Computed values

- Ti5TaIn4 in P4/mmm: r2SCAN resistivity times mean free path along worst axis 46.9 ×10⁻¹⁶ Ω m²